Computed values

According to HSE06 (partly with r²SCAN force constants) + T-matrix and Boltzmann transport, a vacant O lattice site in bixbyite In2O3 (Ia-3) (charge state +2, free-carrier scattering neglected, defect concentration 1 × 10²⁰ cm⁻³) (remark: the same calculation in r2SCAN missed its lab check on dopants that give free carriers; the defect's scattering is probably a little low; the change in the bonds probably reaches beyond the atoms calculated; a lower structure may have been missed; this charge state may not be the stable one) has a lattice contribution to the thermal conductivity at 200 K of 17.6 W m⁻¹ K⁻¹, a lattice contribution to the thermal conductivity at 400 K of 8.38 W m⁻¹ K⁻¹ and a lattice contribution to the thermal conductivity at 600 K of 5.80 W m⁻¹ K⁻¹.
At the DFT-PBEsol level, tetragonal (P42/nmc) HfO2 with Gd on 6.25% of the cation sites and compensating vacancies on 1.56% of the O sites (clamped to the polar phase's (001) plane at +3% biaxial strain, in its own lowest orientation, one quasi-random Hf30Gd2O63 cell) (remark: not checked against measurements; the tetragonal cell is distorted, and is tetragonal only on average) shows a mean optical dielectric constant of 4.88.
At the r²SCAN + T-matrix and Boltzmann transport level, substitutional silicon on the aluminum site (SiAl) in AlSb (charge state +1, free-carrier scattering neglected, defect concentration 1 × 10²⁰ cm⁻³) (remark: this method missed its lab check on dopants that give free carriers; the defect's scattering is probably a little low) shows an average phonon-defect scattering rate at 0.5 THz due to force-constant changes only of 0.0040 ns⁻¹, an average phonon-defect scattering rate at 1 THz due to force-constant changes only of 0.096 ns⁻¹, an average phonon-defect scattering rate at 1.5 THz due to force-constant changes only of 1.8 ns⁻¹, an average phonon-defect scattering rate at 2 THz due to force-constant changes only of 12 ns⁻¹ and an average phonon-defect scattering rate at 3 THz due to force-constant changes only of 17 ns⁻¹.
According to r²SCAN-D4//ωB97X-D3(BJ), the gas-phase dissociative electron attachment e⁻ + Se(NMe2)(OH) → Se(NMe2) + OH⁻ (remark: not checked against measurements) has a thermochemical threshold at 0 K of 0.85 eV.
At the harmonic transition-state theory on optB88-vdW//rev-vdW-DF2 level, the elementary step CH3NC* → CH3* + CN* on the Mo/N termination of β-Mo2N(001) (remark: the same calculation in rev-vdW-DF2 missed its lab check on barriers) shows a log₁₀ of the forward rate constant kf (s⁻¹) at 200 °C of 0.3, a log₁₀ of the forward rate constant kf (s⁻¹) at 300 °C of 2.6, a log₁₀ of the forward rate constant kf (s⁻¹) at 400 °C of 4.1 and a log10(k_rev/s⁻¹) at 300 °C, per site at unit coverages of -1.0.
At the LAK on r²SCAN geometries level, an In atom (bonded to 6 O; 3.52 Å from the defect) at an O vacancy holding one H (charge +1; as H on metal; the missing O was bonded to 2 In and 2 Zn; nearest metals In at 1.9 Å, Zn at 2.5 Å, In at 2.6 Å, Zn at 3.0 Å and Zn at 3.4 Å) in amorphous indium gallium zinc oxide with an atomic ratio of In:Ga:Zn = 1:1:2 (remark: such values missed their lab check, which had only other elements; a learned potential made the glass; the sign means little, as η is near 1) shows a quadrupole coupling constant C_Q of ¹¹⁵In of -182 MHz.
At the rev-vdW-DF2//r²SCAN+rVV10 level, the clean Cu(100) surface after uptake of 15.8 O atoms/nm² (1.01 nm² surface cell) (remark: a rebuilt layer, which a real surface needn't reach; r2SCAN+rVV10 missed its lab check on level shifts; r2SCAN+rVV10's magnetism here may be an artefact) shows a work function of 5.86 eV and a Φ(modified) − Φ(unmodified) of 1.10 eV.
At the DFT-r2SCAN level, a Si dangling bond (backed by two Si and one O) with added H near the interface of HfO2/SiO2 on Si(001) (interface 4 (lower Si(001) face in contact with SiO2), 0.5 Å into the Si) (remark: one site in one model; a lower structure may be missing; the same calculation in HSE06 missed its lab check) shows a hydrogen binding energy (positive when bound, relative to the free atom) for a charge-conserving reaction at q = 0 of 3.65 eV, a BE relative to gas-phase atomic H (EF − EV = 0 in Si, positive = favorable binding) of 3.65 eV, a binding energy relative to an isolated H atom with the Fermi level at Si midgap (positive = bound) of 3.65 eV and a BE relative to gas-phase atomic H (EC − EF = 0 in Si, positive = favorable binding) of 3.65 eV.
At the transition-state theory on optB88-vdW//r²SCAN+rVV10 level, the reaction [CHO2]* + MoCl5 → Cl* + [CHO2]MoCl4* at a full inhibitor layer of HCOOH (bound by HCOOH + OH* → CHO2* + H2O; 4.5 per nm²), less one molecule per cell, on amorphous Al2O3 with 7.2 OH/nm² (cell footprint 1.11 nm², gas pressure set to 10 Pa) (remark: not checked against measurements; one patch of a glass that a learned potential made; the slab has a lower form; with estimated vibrations) shows a log10 of the forward rate constant from the adsorbed state (s⁻¹) at 400 °C of 1.9.
At the optB88-vdW//rev-vdW-DF2 level, Rh(CH2CHCH2)(CO)2_ads on rhodium (111) (remark: the same calculation in rev-vdW-DF2 missed its lab check on binding energies) shows a free energy of adsorption with harmonic vibrational contributions at 200 °C and 10 Pa of -1.81 eV, a free energy of adsorption with harmonic vibrational contributions at 300 °C and 10 Pa of -1.52 eV and a free energy of adsorption with harmonic vibrational contributions at 400 °C and 10 Pa of -1.23 eV.
According to r²SCAN on r²SCAN+rVV10 geometries, a C atom (in C4H10Ga; bonded to 3 H and C; one of 2 alike) of the adsorbed product of the step O-H* + GaEt3 → O-GaEt2* + C2H6 on hydroxylated α-cristobalite SiO2(101) (single silanols, 4.9 OH/nm²) (surface coverage 0.61 nm⁻²) (remark: the product may have lower forms) has a net Bader charge of the carbon atom in the ground state of 0.03 e, a C Bader charge (core-hole state, incl. hole charge) of -1.07 e and a Bader electrons gained by the adsorbate upon core-hole creation (overestimates the charge transfer) of 0.07.
At the DD-r²SCAN level, an oxygen divacancy (VO–VO) in InGaZnO4 (P2/m) (ordered-cation model, O site with local environment Ga×1, In×3, mean 2.15 Å, and O site with local environment Ga×1, In×3, mean 2.15 Å, N↑ − N↓ equivalent to 1 μB at q = +3 and 0 μB at q = +2) (remark: one charge is never the lowest (negative U); such values missed their lab check) shows an emission linewidth at 0 K for electron capture by the +3 charge state of 0.38 eV and a spectral width of the emission at T = 0 K (h⁺ capture, initial q = +2) of 0.41 eV.
At the ωB97X-D3(BJ) level, gaseous Ru(CO)(PF3)⁺ (doublet, cation of: carbonyl(trifluorophosphine)ruthenium) shows a Hirshfeld partial charge on ruthenium of 0.60 e, a net Hirshfeld charge on coordinated CO of 0.10 e, a Hirshfeld charge q(PF₃) of 0.31 e, a Hirshfeld spin population on the Ru atom of 0.98, a carbonyl ligand Hirshfeld spin population of 0.00 and a Hirshfeld spin population on the trifluorophosphine ligand of 0.01.
At the r²SCAN-D4//ωB97X-D3(BJ) level, the gas-phase dissociation ZrF4(NH3) → ZrF3(NH3) + F (remark: not checked against measurements) shows a BDE(0 K) of 6.74 eV.
At the HSE06 (relaxed in HSE06) level, interstitial O in amorphous In-Ga-O with an In/Ga atomic ratio of 3/1 (at a site where it rests at charge 0 as a peroxide ion, with O bonded to Ga at 2.03 Å, Ga at 2.03 Å, In at 2.22 Å, and O bonded to In at 2.25 Å, In at 2.29 Å) (remark: a learned potential made the glass; not checked against measurements, and a related check on crystals missed; the RPA puts such levels lower in energy; one site in one model) shows a (2-/0) charge transition level below the CBM of 0.83 eV.
At the LAK on r²SCAN geometries level, an O vacancy (charge +1) in amorphous In-Zn oxide (In:Zn = 1:3) (remark: not checked against measurements; a learned potential made the glass; such forms are almost never the stable ones; most sites may ionize in a larger cell; some sites ionize in HSE06) shows a standard deviation of the full EPR spectrum due to In, Ga and H hyperfine coupling, averaged over 16 sites of 140.0 mT, a minimum standard deviation of the full EPR spectrum due to In, Ga and H hyperfine coupling among 16 sites of 9.0 mT, a greatest overall electron spin resonance rms line width due to In, Ga and H hyperfine structure among 16 sites of 437.5 mT and a 1σ spread among 16 sites in the standard deviation of the whole electron spin resonance pattern due to indium, gallium and hydrogen hyperfine splittings of 160.3 mT.